DFT results

CsBiSeTe in R3m by HSEsol → calculated bandgap 1.63 eV
YBiO2I2 in P4mm, biaxially strained by +1% in the (001) plane by DD-PBE0 → calculated bandgap 2.81 eV
Cu2HgGeS2Te2 in Fmm2 by r2SCAN meta-GGA → lowest zone-centre optic mode frequency (negative when imaginary) 18.11 cm^-1
SrH4O2Br2 in C2/m by DFT (PBEsol) → ⟨ε_∞⟩ 2.409, direction-averaged n(0) 1.552
Zn5SeTe4 in I-4m2 by DFT (PBEsol) → harmonic mean of the directional hole effective masses 0.193 m₀, G_VRH 24.80 GPa, E_VRH 64.32 GPa, elastic tensor component C11 92.18 GPa, elastic tensor component C12 24.86 GPa
ordered ScRhTe0.5S0.5 in P-4m2 by PET-OMat-S (machine-learned potential) → V/N 19.4 A^3/atom
ordered Mg0.4Hg0.2Zn0.4Te in R3m by r2SCAN meta-GGA (remark: without LO-TO splitting) → ω_max(Γ) 284 cm^-1
D03 trimanganese silicide, uniaxial [001] strain of -2.4% by PBEsol+DMFT → highest long-lived on-site d-electron moment in the paramagnetic (PM) phase 2.159 μ_B, largest instantaneous d-shell magnetic moment 2.658 μ_B
LuTiSn in P4/nmm by HSE06 hybrid DFT → V/N 23.1 A^3/atom
Sr2Ag3In in Cm by r2SCAN meta-GGA → shortest Ag–X distance (X in the first shell) 2.828 angstrom, longest Ag–neighbour distance in the first coordination sphere 3.612 angstrom
AlB2-type vanadium diboride, uniaxial [0001] strain of +3% by N12 → calculated bandgap 0.00 eV [measured: unstrained VB2 (P6/mmm): band gap = 0 eV (a metal, no gap)]
Cu2HgIn2Se5 in Cm by r2SCAN meta-GGA → V/N 25.5 A^3/atom